Computed values

When Na2Mn3TaO8 in R-3m is calculated with WC (remark: not the ground state), the density of states within about 0.4 eV of the Fermi level is 0.438 states/eV per atom, the spin polarisation near the Fermi level is 84.98 % and the largest spin moment on one atom is 3.706 μB.

We ran MACE-MPA-0 (machine-learned potential) on Ni3FeSi4 in R3 and found that its volume is 10.9 Å³ per atom.

We ran vdW-DF-cx on LaYO$_{3}$ in #156 ((0001) in-plane biaxial strain of +3%) and found that its energy relative to the unstrained cell is 19.77 meV/atom and its mean in-plane stress, positive in tension is 6.792 GPa.

We ran PBE0@PBE on MgCd$_{3}$Te$_{4}$ in #156 and found that its calculated band gap is 2.28 eV.

When FeCoB in Fmmm (+4.5% shear strain between [010] and [100]) is calculated with DFT (PBEsol), the mean distance to the nearest neighbour is 2.089 Å, the shortest distance from Fe to its first shell of neighbours is 2.130 Å and the longest distance from Fe to its first shell of neighbours is 2.690 Å.

We ran DFT (PBE) on TiSiC$_{2}$ in #160 (under uniaxial strain of -0.8% in the [0001] direction) and found that its calculated smallest direct gap is 1.404 eV.

When AgAu$_{3}$InBi in #187 is calculated with PET-OMat-S (machine-learned potential), the formation energy is 0.03 eV per atom.

We ran SevenNet-0 (machine-learned potential) on MoP$_{2}$ in #12 (remark: without LO-TO splitting) and found that its highest zone-center phonon frequency is 350 cm⁻¹.